{"formula": "bare Ir(111)", "case": "band of the Ir-O stretch of O bonded to Ir and Mo (2 modes per cell) at the reacting site after the step MoO2Cl2 → MoO2Cl* + Cl*, 1.0 nm² cell", "xc": "rev-vdW-DF2", "remark": "the product may have lower forms", "average bond length for the stretching mode [Å]": 2.135}
{"formula": "amorphous Ga-Zn oxide (Ga:Zn = 2:1)", "case": "Ga atom (with a share of the trapped electrons; neighbours O at 1.89, 1.94 and 1.99 Å; nearest metal Ga at 2.44 Å; 3.18 Å from the defect) at interstitial H (charge -1; as a hydroxyl; nearest metals Ga at 2.4 Å, Zn at 2.5 Å, Zn at 2.7 Å, Ga at 3.2 Å and Ga at 3.2 Å)", "xc": "r²SCAN", "remark": "not checked against measurements; a learned potential made the glass; metals trap two of the electrons; without the cell's charged background, about 0.2 eV higher per unit of positive charge; with the core hole its sign may differ", "initial-state contribution to the Ga 1s binding energy shift from the average over Ga atoms in the defect-free film [eV]": 0.12, "Ga 1s binding energy shift in the initial-state approximation, relative to the same atom without the defect [eV]": -0.46}
{"formula": "Si2N2O", "sg": "Cmc21", "case": "Sc on Si's site, charge 0, spin 1/2, about C1 symmetry, nucleus: O with 2 Si at 1.62 to 1.64 Å, 2.7 Å from the atom with the most spin", "xc": "HSE06", "isotropic hyperfine interaction with the oxygen-17 nucleus [MHz]": -5.04, "anisotropic ¹⁷O hyperfine coupling constant b (A∥ = a + 2b) [MHz]": -5.31, "oxygen-17 quadrupole coupling constant (QCC) [MHz]": -5.47, "quadrupole asymmetry parameter": 0.22, "spin-up minus spin-down electron count in the atom's Voronoi cell [electrons]": 0.028, "net s-electron spin within the atom's projector augmented-wave sphere [electrons]": 0.001}
{"formula": "Ru45W30C25 with an amorphous structure", "case": "melt-quenched", "xc": "PBEsol", "remark": "some light atoms bonded to each other; a learned potential made the glass", "g(E_F) [states/(eV atom)]": 0.65}
{"formula": "hydroxylated (-111) surface of monoclinic HfO2 with 2.3 terminal OH/nm² and 2.3 bridging OH/nm²", "case": "band of the bend of OH bonded to Hf (one mode per cell) at the reacting site after the step O-H* + RuCp2 → O-Ru(C5H5)* + CpH, 1.3 nm² cell", "xc": "rev-vdW-DF2", "remark": "such values missed their lab check in r2SCAN+rVV10; the product may have lower forms", "harmonic vibrational wavenumber ν̃ [cm-1]": 708}
{"formula": "the reaction SiH2I2* → SiH2I* + I* on Si-terminated NiSi2(111) precovered with 7.8 Cl per nm²", "case": "1.15 nm² cell", "xc": "RPBE//rev-vdW-DF2", "remark": "the barrier may be too high, as the path starts above the reactants' lowest state; the surface itself rearranges; the layer rearranges into a higher form than its reference, and a lower one may exist; the reactant is unbound in this method, so this means little", "E_a from the adsorbed reactant [eV]": 4.21}
{"formula": "polar orthorhombic (Pca21) HfO2 with La on 6.25% of the cation sites and compensating vacancies on 1.56% of the O sites", "case": "clamped to the polar phase's (001) plane at -2% biaxial strain, in its own lowest orientation, one quasi-random Hf30La2O63 cell", "xc": "r2SCAN+rVV10", "remark": "not checked against measurements", "ΔE vs. polar Pca21 film [meV per formula unit]": -23.3}
{"formula": "α-cristobalite SiO2(101) bearing 4.9 single silanols per nm² plus 4.9 added HCl per nm²", "case": "one impact of a neutral 50 eV Ar atom, incident along the normal, aimed at a point 0.1 Å from the highest Si atom, on a line that passes 1.42 Å from Cl 2.3 Å above the top and 0.07 Å from H 0.8 Å above the top, slab at 0 K, depths below the host's highest atom, negative above it", "xc": "r2SCAN molecular dynamics", "remark": "one trajectory, not a mean", "potential energy gain after 27.3 fs [eV]": 5.13, "potential energy gain after 33.3 fs [eV]": 12.70, "potential energy gain after 79.1 fs [eV]": 17.29, "potential energy gain after 199.3 fs [eV]": 17.23, "potential energy gain after 354.4 fs [eV]": 12.20, "potential energy gain after 501.3 fs [eV]": 9.69}
{"formula": "rhombohedral bismuth triselenide", "sg": "R-3m", "case": "Co substitutional on Bi", "xc": "r2SCAN+rVV10", "nearest-neighbour Co–Se distance, charge state -1 [Å]": 2.44, "Δr(Co) from the lattice site, q = -1 [Å]": 0.39}
{"formula": "bare MgO(100)", "case": "one impact of a neutral 35 eV Ar atom, incident along the normal, aimed at a point 0.1 Å from the highest Mg atom, on a line that passes 0.10 Å from Mg at the top and 0.09 Å from O 2.1 Å below the top, slab at 0 K, depths below the host's highest atom, negative above it", "xc": "r2SCAN molecular dynamics", "remark": "the total energy wasn't well conserved; one trajectory, not a mean", "total kinetic energy of the slab atoms after 45.4 fs [eV]": 15.51, "total kinetic energy of the slab atoms after 79 fs [eV]": 12.41, "total kinetic energy of the slab atoms after 97.8 fs [eV]": 12.66, "total kinetic energy of the slab atoms after 113.9 fs [eV]": 14.75, "total kinetic energy of the slab atoms after 149 fs [eV]": 11.27, "total kinetic energy of the slab atoms after 166.3 fs [eV]": 9.56}
{"formula": "a-InGaZnO4 (6.9 OH/nm²)", "case": "reaction O-H* + SnCl4 → O-SnCl3* + HCl (first ligand exchange), 1.16 nm² cell", "xc": "RPBE//r2SCAN+rVV10", "remark": "not checked against measurements; one patch of a glass that a learned potential made", "reactant adsorption energy (negative if bound) [eV]": -0.15}
{"formula": "cubic zinc(II) sulfide", "case": "N substitutional on S, net spin 0 μB at charge +1 and 1 μB at charge 0", "xc": "HSE06", "remark": "it has rearranged away from the named sites", "mass-weighted structural difference ΔQ = (Σ m_i ΔR_i²)^½ between charge states +1 and 0 [amu^½ Å]": 10.43, "maximum atomic displacement between charge states +1 and 0 [Å]": 1.00}
{"formula": "substitutional indium (In_Si) near the interface in an amorphous SiO2-on-InGaZnO4 stack, both layers amorphous", "case": "2.1 Å into the amorphous SiO2 from interface 2, at a site bonded to 4 O", "xc": "HSE06", "remark": "one site in one model; a metastable level; includes a wider rearrangement of the stack; involves a charge at which the stack's own anions bond to each other; not converged with the cell's size; this method missed its lab check", "(+1/0) charge transition level above the VBM of amorphous InGaZnO4 [eV]": 1.48, "trap depth below the conduction band of amorphous InGaZnO4, +1/0 transition [eV]": 1.14, "(+1/0) charge transition level above the VBM of amorphous SiO2 [eV]": 2.50, "trap depth below the conduction band of amorphous SiO2, +1/0 transition [eV]": 4.97}
{"formula": "m-zirconium oxide", "case": "complex formed by a C substitutional on O and a Si substitutional on Zr, charge +3, spin 1/2, on the O site with 3 Zr at a mean 2.09 Å, about C1 symmetry, nucleus: Si with 4 O at 1.71 to 1.84 Å and 1 C at 1.85 Å, part of the defect, 1.85 Å from the atom with the most spin", "xc": "DD-PBE0 on HSE06 geometries", "remark": "the isotropic part lacks core polarization", "isotropic part of the ²⁹Si hyperfine tensor [MHz]": -56.1, "anisotropic ²⁹Si hyperfine constant b (A∥ = a + 2b) [MHz]": -5.46}
{"formula": "Si(111), with one OH on each top Si atom", "case": "band of the torsion of OH bonded to Si (the higher in wavenumber of 2 such; one mode per cell) at the reacting site after the step O-H* + MoO2Cl2 → O-MoO2Cl* + HCl, 1.2 nm² cell", "xc": "PBEsol", "remark": "not checked against measurements; an idealized termination; the product may have lower forms", "out-of-plane IR intensity per cell [km/mol]": 0.0}
{"formula": "a shorted capacitor of polar (Pca21) HfO2 (001) between Ti-ended TiN(111) electrodes", "case": "8 cation planes thick, rock-salt TiN strained to fit the film, abrupt single-domain model, polarization counted from cubic fluorite, with 1/2 F added for each outermost cation at its top interface, polarized away from the top interface", "xc": "r2SCAN+rVV10", "remark": "the same calculation in HSE06 missed its lab check", "Φ_n (P pointing away from the interface) [eV]": 1.31, "n-type SBH (polarization into the interface) [eV]": 1.26, "φ_Bp at the interface where P points from the electrode into the film [eV]": 3.66, "hole barrier height for polarization directed toward the interface [eV]": 3.71}